Computed values

[r2SCAN] omeiite (OsAs2): formation energy = -0.29 eV/atom
[r2SCAN] Y4HfN5 [C2/m, #12]: formation energy = -1.98 eV/atom
[r2SCAN] Tl2ZnB2O5 [C2/c, #15]: formation energy = -1.86 eV/atom
[r2SCAN+rVV10] Sr3BiAs3 [P213, #198]: formation energy = -1.11 eV/atom
[r2SCAN] Th2HfC2Se2 [I41/acd, #142]: formation energy = -1.27 eV/atom
[r2SCAN+rVV10] HgZnTe2 [P-4m2, #115]: formation energy = -0.34 eV/atom
[r2SCAN+U] LiMg3Ti7PO16 [P1, #1]: formation energy = -2.93 eV/atom
[r2SCAN] Tb2Ge2O7 [Fd-3m]: formation energy = -2.85 eV/atom
[PBEsol] Nb2CuZn2Al [C2/m, #12]: formation energy = -0.25 eV/atom
[r2SCAN+rVV10] CaCdGe2N4 [I-4, #82]: formation energy = -0.50 eV/atom
[r2SCAN] Zn4VS5 [P1, #1]: formation energy = -0.92 eV/atom
[r2SCAN] CoNi2OsRhIr2Pt3 [P4mm, #99]: formation energy = -0.06 eV/atom
[r2SCAN] Ba6Mg21Al2 [I4/mmm]: formation energy = -0.10 eV/atom
[r2SCAN] Pa2SnO6 [I4/mmm, #139]: formation energy = -3.23 eV/atom
[r2SCAN] K2ZnZrSeS3 [Cm]: formation energy = -1.48 eV/atom
[r2SCAN] Fe6GeSb3 [P63/m]: formation energy = 0.10 eV/atom